Fe10Ga5Si (Immm) by DFT-PBEsol => net moment 1.05 μB per atom
Co5 Fe7 Ni1 Pd1 (P4mm) by DFT-PBEsol => net moment 2.03 μB per atom
Ge1 Mn2 (P6_3/mmc) by PBEsol+SOC => net moment 1.36 μB per atom
Fe3 Nb2 Ni1 (R-3m), FM configuration by WC => net moment 0.46 μB per atom
Cl1 Cu1 La1 O7 Sb2 (P4/mmm), pressure: 12 GPa by WC => net moment 0.05 μB per atom
CrSCl (Pmmn), -0.5% biaxial strain in the (001) plane by rev-vdW-DF2 => net moment 1.00 μB per atom
Ag1 As2 Au1 Eu2 (P-6m2), +3% [1-100] uniaxial strain by DFT-HSE06 => net moment 2.33 μB per atom
Cd1 O4 Ti1 V1 (Cm) by WC => net moment 0.35 μB per atom
C16H28CuN2O2 (C2/c) by r2SCAN+D3(BJ) => net moment 0.02 μB per atom
Co3CuNi4 (Cm), +1.5% biaxial strain in the (001) plane by DFT-HSE06 (remark: doubtful: the cells may be in different spin or electronic states, so their differences needn't come from the stated change) => net moment 1.15 μB per atom
Co1 In2 Ni5 (I4/mmm) by AM05 => net moment 0.32 μB per atom
S1 Se5 Sn2 V1 (P3m1) by r2SCAN+D3(BJ) => net moment 0.11 μB per atom
Co1 Ir1 Zr2 (R-3m) by BEEF-vdW => net moment 0.00 μB per atom
Cs3RbRhO4 (Cm) by DFT-r2SCAN => net moment 0.33 μB per atom
Ge1 Mn1 N1 Sc6 (F-43m) by MS-B86bl => net moment 0.23 μB per atom
KNp2Te6 (Immm), +2% biaxial strain in the (001) plane by r2SCAN+SOC (remark: doubtful: the k-mesh, or the interpolation on it, may be too coarse) => net moment 0.69 μB per atom